First-principles data

compound, symmetry, case, method, remark, result
second intermediate of Ga-As bond breaking in the aqueous etching of GaAs by HBr (modeled with the Ga(OH)₂(H₂O)-AsH₂ cluster), -, "3 further explicit waters, etchant at 1 mol/L, its parts already together, a path on which the metal first binds the new group; at this point: with the bond whole and a new group other than water on the metal", B3LYP-D4/C-PCM, -, Ga-As bond distance (bond to the leaving group) 2.483 Å; internuclear separation R(Ga–Br) of the new bond 2.376 Å; angle subtended at the central atom by the added group and the leaving group 110 deg
the reaction CH3NH* → CH3N* + H* on Si-terminated Mo5Si3(110), -, -, RPBE//rev-vdW-DF2, -, activation barrier relative to the adsorbed reactant 1.39 eV
"Si(111), with one H on each top Si atom", -, "etch step (*Si)GeCl3 + H(g) → *Si• + GeHCl3(g) (H• breaking the last Ge-Si back bond, from the Ge side), 1.15 nm² cell", RPBE//r2SCAN+rVV10, r2SCAN+rVV10 missed its lab check on barriers; semilocal DFT tends to lower or remove radicals' barriers; the saddle covers only a later part of the step, transition state energy with respect to the separated reactants -0.02 eV
densified amorphous SiO2, -, "one CO molecule, at one cell's lowest site, centred 2.78 Å from the nearest atom of the undisturbed glass, closest contact C to O 2.68 Å", rev-vdW-DF2 on r2SCAN+rVV10 geometries, not checked against measurements; the glass is a bond-switching model, "solution energy E_sol (gas-phase reference, negative = bound) 0.07 eV"
cubic ScAl, Pm3̄m, Sc on Al's site paired with one Al vacancy, DFT-PBEsol, the same calculation in r2SCAN missed its lab check on diffusion in compounds, "migration barrier 1.69 eV; Ea of diffusion including the defect formation energy, stoichiometric compound at 300 °C 3.75 eV; Em relative to the lowest metastable minimum on the path 1.64 eV"
glassy TiO₂, -, "reaction Ti-O + H2 → Ti-H + H-O of one molecule with one Ti-O bond, at one representative 2.22 Å Ti–O bond, attacked Ti coordinated by 6 O, leaving O by 4 Ti at 101°, 109° and 141° to that bond", transition-state theory on r2SCAN+rVV10, not checked against measurements; a learned potential made the glass; other bonds change too; may be several orders of magnitude too high; the search is unsure in glasses with a metal; reducing the cations instead may be far more favourable; includes a lasting rearrangement of the glass; no tunnelling or back reaction, "base-10 logarithm of the per-bond reaction rate in s⁻¹ under equilibrium with the gas phase (p = 1 bar, T = 25 °C) -28.9"
Si–Ge bond oxidation by peracetic acid in water (SiH(GeH₃)(OH)–GeH₃ cluster model of SiGe), -, "3 extra explicit H2O, [etchant] = 1 M, multistep oxidation pathway", ωB97M-V/SMD//B3LYP-D4, this method missed its lab check, "reactant complex (RC) electronic energy relative to infinitely separated reactants -40.6 kJ/mol; ΔEel(separated reactants → TS1, Si–O formation + 2 H transfers) 12.3 kJ/mol; electronic energy of INT1 (adduct) relative to the isolated reactants 6.7 kJ/mol; TS2 electronic energy (2 × H transfer, vs. free reactants) 8.8 kJ/mol; electronic energy of the adduct intermediate IM2 with respect to the separated reactants -24.9 kJ/mol; electronic energy of the third transition state relative to the separated reactants (Si-O forms, Ge-O forms, Si-Ge breaks and O-O breaks) 22.8 kJ/mol"
non-crystalline HfO₂ with 6.7 surface OH groups per square nanometer, -, "reaction O-H* + Hf(MeCp)2Me(OMe) → O-Hf(MeCp)2(OMe)* + CH4 (Hf(MeCp)2Me(OMe) = methoxo(methyl)bis(methylcyclopentadienyl)hafnium) at a full inhibitor layer of aniline (bound by aniline + OH* → C6H6N* + H2O; 4.2 per nm²), less one molecule per cell,, in-plane cell area 1.19 nm²", HSE06-D3(BJ)//r2SCAN+rVV10, "not checked against measurements; a surface atom is drawn up, over an unknown barrier; an unconfirmed saddle; one patch of a glass that a learned potential made", "ETS relative to the separated reactants 1.58 eV; activation energy Ea referenced to the adsorbed state 2.57 eV; ETS(inhibited) − ETS(uninhibited), each at its best site 2.24 eV"